Computed values

DFT-PBEsol predicts that ordered Sn₀.₅Ge₁.₅Pb [I4̄m2] (under uniaxial strain of +4.5% in the [100] direction, other dimensions fixed) has an electronic DOS in a window of about ±0.2 eV centered on the Fermi energy of 0.157 states/eV per atom, an E_strain of 13.60 meV/atom and an axial stress under uniaxial loading (tensile positive) of 3.194 GPa.
DFT-PBE predicts that Ni3S2 [R32] (+3.6% biaxial strain in the (11-20) plane, other dimensions held) has an electronic DOS in a window of about ±0.2 eV centered on the Fermi energy of 0.486 states/eV per atom, an E_strain of 26.69 meV/atom and an average in-plane normal stress (+ tensile, − compressive) of 8.255 GPa.
DFT-r2SCAN gives LaNiC2 [Amm2] an electronic DOS in a window of about ±0.2 eV centered on the Fermi energy of 0.474 states/eV per atom and an average electron speed at the Fermi level of 3.070 10⁵ m/s.
DFT (LDA) gives Hf1 N2 O1 Ti2 [I4mm] ((001) in-plane biaxial strain of -4.5%) an electronic DOS in a window of about ±0.2 eV centered on the Fermi energy of 0.346 states/eV per atom, an E_strain of 97.15 meV/atom and an average in-plane normal stress (+ tensile, − compressive) of -36.01 GPa.
DFT-PBEsol gives Ge1 Ta1 [Fm3̄m] an electronic DOS in a window of about ±0.2 eV centered on the Fermi energy of 0.598 states/eV per atom, a G_VRH of 65.47 GPa, a Young's modulus (Voigt–Reuss–Hill average) of 173.6 GPa, an elastic constant C11 of 407.5 GPa, an elastic constant C12 of 44.89 GPa and an elastic constant C44 of 27.65 GPa.
RPBE predicts that rock-salt LaBi has an electronic DOS in a window of about ±0.2 eV centered on the Fermi energy of 0.124 states/eV per atom.
DFT (LDA) gives Fe2NiSi [F-43m] (at 20 GPa) an electronic DOS in a window of about ±0.2 eV centered on the Fermi energy of 1.143 states/eV per atom, an average electron speed at the Fermi level of 2.326 10⁵ m/s, a spin polarisation in the vicinity of the Fermi level of -45.55 % and a largest atomic spin magnetic moment of 2.133 Bohr magnetons.
DFT-PBEsol predicts that a two-dimensional (2D) nanosheet of Hf1 S1 Te1 has an electronic DOS in a window of about ±0.2 eV centered on the Fermi energy of 0.155 states/eV per atom.
DFT-r2SCAN gives rock-salt NbN an electronic DOS in a window of about ±0.2 eV centered on the Fermi energy of 0.502 states/eV per atom.
DFT-PBEsol predicts that δ-TiH2 [Fm-3m] (+1.2% uniaxial strain along [111]) has an electronic DOS in a window of about ±0.2 eV centered on the Fermi energy of 0.544 states/eV per atom, an average electron speed at the Fermi level of 1.893 10⁵ m/s, an E_strain of -0.268 meV/atom and an axial stress under uniaxial loading (tensile positive) of -0.433 GPa.
DFT (LDA) predicts that 1T-PtSe₂ [P3̄m1] has an electronic DOS in a window of about ±0.2 eV centered on the Fermi energy of 0.260 states/eV per atom.
DFT-PBEsol predicts that Co1 Mn1 Ni1 Pt1 [Imma] ((001) in-plane biaxial strain of -1%) has an electronic DOS in a window of about ±0.2 eV centered on the Fermi energy of 1.221 states/eV per atom, a spin polarisation in the vicinity of the Fermi level of -3.53 %, a largest atomic spin magnetic moment of 2.947 Bohr magnetons, an E_strain of 3.972 meV/atom and an average in-plane normal stress (+ tensile, − compressive) of -4.603 GPa.
DFT (LDA) gives Cr1 Hf1 N1 [Cmmm] an electronic DOS in a window of about ±0.2 eV centered on the Fermi energy of 0.904 states/eV per atom and a largest atomic spin magnetic moment of 0.000 Bohr magnetons.
rev-vdW-DF2 gives Hf1 N3 Zr2 [P3̄m1] (in the Zr₂TiN₃ lattice) an electronic DOS in a window of about ±0.2 eV centered on the Fermi energy of 0.284 states/eV per atom.
rev-vdW-DF2 predicts that Al2 Cu1 [I4/mmm] ((001) in-plane biaxial strain of +1.2%) has an electronic DOS in a window of about ±0.2 eV centered on the Fermi energy of 0.357 states/eV per atom and an average electron speed at the Fermi level of 11.29 10⁵ m/s.
DFT-PBEsol predicts that C1 Hf1 [P6₃/mmc] (at p = 10 GPa) has an electronic DOS in a window of about ±0.2 eV centered on the Fermi energy of 0.225 states/eV per atom.
DFT-r2SCAN predicts that Au1 Co2 Fe1 Ni4 [Pmm2] has an electronic DOS in a window of about ±0.2 eV centered on the Fermi energy of 0.634 states/eV per atom, a spin polarisation in the vicinity of the Fermi level of -55.70 % and a largest atomic spin magnetic moment of 3.006 Bohr magnetons.
DFT-PBE predicts that Au1 Cu2 In1 [F4̄3m] (in the AuCu₂Ti lattice) has an electronic DOS in a window of about ±0.2 eV centered on the Fermi energy of 0.255 states/eV per atom and an average electron speed at the Fermi level of 13.07 10⁵ m/s.
DFT-PBEsol predicts that Ru2Ni2CuAl5 [P2/m] (+2.4% uniaxial strain along [001]) has an electronic DOS in a window of about ±0.2 eV centered on the Fermi energy of 0.344 states/eV per atom and an E_strain of 4.248 meV/atom.
DFT (LDA) gives S4 Se2 Ta1 Ti2 [P3̄m1] an electronic DOS in a window of about ±0.2 eV centered on the Fermi energy of 0.359 states/eV per atom.
DFT-PBEsol predicts that Au1 Ga2 Li1 [Fm3̄m] (in the LiIrGa₂ lattice) has an electronic DOS in a window of about ±0.2 eV centered on the Fermi energy of 0.211 states/eV per atom, an average electron speed at the Fermi level of 10.79 10⁵ m/s, a G_VRH of 24.82 GPa, a Young's modulus (Voigt–Reuss–Hill average) of 70.80 GPa, an elastic constant C11 of 163.9 GPa and an elastic constant C12 of 158.1 GPa.
PW91 predicts that ordered In₀.₇₅Ga₀.₂₅P [Pmmm] (at p = 1.5 GPa) (remark: doubtful) has an electronic DOS in a window of about ±0.2 eV centered on the Fermi energy of 0.363 states/eV per atom.
DFT-PBEsol predicts that Co1 Ni1 Te2 [P3̄m1] (under uniaxial strain of -2% in the [0001] direction) has an electronic DOS in a window of about ±0.2 eV centered on the Fermi energy of 0.780 states/eV per atom, an average electron speed at the Fermi level of 3.425 10⁵ m/s, an E_strain of 3.101 meV/atom and an axial stress under uniaxial loading (tensile positive) of -2.808 GPa.
revPBE gives Bi1 Ni2 Sn1 [P6̄m2] an electronic DOS in a window of about ±0.2 eV centered on the Fermi energy of 0.539 states/eV per atom.